Simulation summary

ZnSnSb₂ [#160], temperature: 300, doping: 20 by DFT-r2SCAN => Nv*K* for electrons (n = 10²⁰ cm⁻³, T = 300 K) 4.1, Fermi surface complexity factor at 300 K for a hole concentration of 10²⁰ cm⁻³ 1.9, two-signed thermoelectric power at T = 300 K -4 uV/K